tetragonal zirconia, point defect Sn_Zr / DFT (r2SCAN) (remark: this charge state isn't settled) / closest tin–oxygen distance, charge state +2: 2.01 Å / off-centre displacement of the Sn atom at charge +2: 0.08 Å
hafnon (hafnium silicate), point defect Sn_Si / DD-RSH-CAM (remark: this charge state isn't settled) / closest tin–oxygen distance, charge state +2: 1.85 Å / off-centre displacement of the Sn atom at charge +2: 1.12 Å / closest tin–oxygen distance, charge state +1: 1.83 Å / off-centre displacement of the Sn atom at charge +1: 0.38 Å / closest tin–oxygen distance, charge state 0: 1.87 Å / off-centre displacement of the Sn atom at charge 0: 0.00 Å
trigonal lithium niobate, point defect Sn_Li / DFT (r2SCAN) / closest tin–oxygen distance, charge state +3: 2.02 Å / off-centre displacement of the Sn atom at charge +3: 0.01 Å / closest tin–oxygen distance, charge state +1: 2.24 Å / off-centre displacement of the Sn atom at charge +1: 0.32 Å